We ran PET-OMat-S (machine-learned potential) on orthorhombic V5Mn6Si [Cmmm] and found that its G_VRH is 116.7 GPa, its VRH-averaged elastic modulus E is 295.2 GPa, its Voigt-Reuss-Hill Poisson ratio ν_VRH is 0.265, its speed of sound (longitudinal, polycrystalline) is 7.097 km s⁻¹, its polycrystalline transverse sound velocity is 4.013 km s⁻¹ and its Debye temperature derived from elastic moduli is 585.4 K.
We ran MACE-MPA-0 (machine-learned potential) on rhombohedral LaSc3O6 [R3] and found that its G_VRH is 65.38 GPa, its VRH-averaged elastic modulus E is 169.0 GPa, its highest Gamma-point phonon wavenumber of the calculated cell is 618.7 1/cm, its E_mix (ref. La2O3 and Sc2O3, both R-3c) is 6.099 meV atom⁻¹, its Voigt-Reuss-Hill Poisson ratio ν_VRH is 0.293 and its speed of sound (longitudinal, polycrystalline) is 6.871 km s⁻¹.
We ran r²SCAN on tetragonal ordered Mg0.5Hg0.25Zn0.25S [I-42m] and found that its G_VRH is 22.07 GPa, its VRH-averaged elastic modulus E is 59.35 GPa, its elastic stiffness constant C11 is 82.28 GPa, its elastic stiffness constant C12 is 56.45 GPa, its elastic stiffness constant C13 is 54.79 GPa and its elastic stiffness constant C33 is 76.92 GPa.
We ran SevenNet-l3i5 (machine-learned potential) on monoclinic Al2InGa3As2Sb4 [C2] and found that its G_VRH is 9.29 GPa, its VRH-averaged elastic modulus E is 26.28 GPa, its highest Gamma-point phonon wavenumber of the calculated cell is 232.8 1/cm, its Voigt-Reuss-Hill Poisson ratio ν_VRH is 0.414, its speed of sound (longitudinal, polycrystalline) is 3.247 km s⁻¹ and its polycrystalline transverse sound velocity is 1.242 km s⁻¹.
We ran PET-OMat-S (machine-learned potential) on tetragonal RuPtNi2Al2 [P4mm] and found that its G_VRH is 68.51 GPa, its VRH-averaged elastic modulus E is 183.4 GPa, its elastic stiffness constant C11 is 265.8 GPa, its elastic stiffness constant C12 is 137.3 GPa, its elastic stiffness constant C13 is 175.9 GPa and its elastic stiffness constant C33 is 199.0 GPa.
When CsAgBr3 [I4/mmm] is calculated with PET-OMat-S (machine-learned potential), the G_VRH is 4.48 GPa, the VRH-averaged elastic modulus E is 11.80 GPa, the highest Gamma-point phonon wavenumber of the calculated cell is 211.0 1/cm, the Voigt-Reuss-Hill Poisson ratio ν_VRH is 0.316, the speed of sound (longitudinal, polycrystalline) is 1.914 km s⁻¹ and the polycrystalline transverse sound velocity is 0.992 km s⁻¹.
We ran PET-MAD-S 1.6 (machine-learned potential) on trigonal TiTa2V3C3 [P3m1] and found that its G_VRH is 73.75 GPa, its VRH-averaged elastic modulus E is 197.5 GPa, its elastic stiffness constant C11 is 401.1 GPa, its elastic stiffness constant C12 is 93.23 GPa, its elastic stiffness constant C13 is 107.5 GPa and its elastic stiffness constant C33 is 417.6 GPa.
We ran r²SCAN on orthorhombic ordered Hg0.25Cd0.75S [Amm2] and found that its G_VRH is 16.38 GPa, its VRH-averaged elastic modulus E is 45.07 GPa, its Voigt-Reuss-Hill Poisson ratio ν_VRH is 0.376, its speed of sound (longitudinal, polycrystalline) is 3.901 km s⁻¹, its polycrystalline transverse sound velocity is 1.740 km s⁻¹ and its Debye temperature derived from elastic moduli is 198.4 K.
When monoclinic Hg2Zn5S6Se [Cm] is calculated with SevenNet-l3i5+D3(BJ) (machine-learned potential), the G_VRH is 21.90 GPa, the VRH-averaged elastic modulus E is 59.30 GPa and the Voigt-Reuss-Hill Poisson ratio ν_VRH is 0.354.
When orthorhombic V4Pd [Fmmm] is calculated with MEAM (force field), the G_VRH is 49.18 GPa, the VRH-averaged elastic modulus E is 134.6 GPa, the Voigt-Reuss-Hill Poisson ratio ν_VRH is 0.368, the speed of sound (longitudinal, polycrystalline) is 5.680 km s⁻¹, the polycrystalline transverse sound velocity is 2.596 km s⁻¹ and the Debye temperature derived from elastic moduli is 360.5 K.
When orthorhombic Zr8Zn2CdInC4 [Imm2] is calculated with SevenNet-l3i5 (machine-learned potential), the G_VRH is 50.86 GPa, the VRH-averaged elastic modulus E is 132.0 GPa, the highest Gamma-point phonon wavenumber of the calculated cell is 577.2 1/cm, the Voigt-Reuss-Hill Poisson ratio ν_VRH is 0.298, the speed of sound (longitudinal, polycrystalline) is 5.184 km s⁻¹ and the polycrystalline transverse sound velocity is 2.781 km s⁻¹.
We ran SevenNet-0 (machine-learned potential) on YSc3Al4 [Im-3m] and found that its G_VRH is 13.42 GPa, its VRH-averaged elastic modulus E is 38.04 GPa, its highest Gamma-point phonon wavenumber of the calculated cell is 247.7 1/cm, its E_mix (ref. YAl and ScAl, both Pm-3m) is 26.09 meV atom⁻¹ and its Voigt-Reuss-Hill Poisson ratio ν_VRH is 0.417.
We ran PET-OMAD-S (machine-learned potential) on Tl7InTe4 [P3m1] and found that its G_VRH is 10.67 GPa, its VRH-averaged elastic modulus E is 27.62 GPa, its highest Gamma-point phonon wavenumber of the calculated cell is 112.7 1/cm, its E_mix (ref. In2Te and Tl2Te, both P-3m1) is 2.193 meV atom⁻¹, its Voigt-Reuss-Hill Poisson ratio ν_VRH is 0.295 and its speed of sound (longitudinal, polycrystalline) is 2.061 km s⁻¹.
We ran PBEsol on Li4Sr4BiSb3 [I4mm] and found that its G_VRH is 24.60 GPa, its VRH-averaged elastic modulus E is 59.73 GPa, its highest Gamma-point phonon wavenumber of the calculated cell is 355.2 1/cm, its E_mix (ref. LiSrBi and LiSrSb, both P4/nmm) is 1.351 meV atom⁻¹, its Voigt-Reuss-Hill Poisson ratio ν_VRH is 0.214 and its speed of sound (longitudinal, polycrystalline) is 3.741 km s⁻¹.
We ran PBEsol on monoclinic CsLiTeBr4Cl2 [C2] and found that its G_VRH is 4.35 GPa, its VRH-averaged elastic modulus E is 11.64 GPa, its highest Gamma-point phonon wavenumber of the calculated cell is 284.4 1/cm, its E_mix (ref. CsLiTeCl6 and CsLiTeBr6, both P312) is -0.681 meV atom⁻¹, its Voigt-Reuss-Hill Poisson ratio ν_VRH is 0.338 and its speed of sound (longitudinal, polycrystalline) is 2.285 km s⁻¹.
We ran PET-OMat-S (machine-learned potential) on orthorhombic InAuZrTe3 [Cmcm] and found that its G_VRH is 10.58 GPa, its VRH-averaged elastic modulus E is 28.06 GPa, its Voigt-Reuss-Hill Poisson ratio ν_VRH is 0.326, its speed of sound (longitudinal, polycrystalline) is 2.331 km s⁻¹, its polycrystalline transverse sound velocity is 1.183 km s⁻¹ and its Debye temperature derived from elastic moduli is 128.8 K.